DFT results

We ran SevenNet-l3i5 (machine-learned potential) on Ba2Ti3O8 in C2/m and found that its volume is 15 Å³/atom.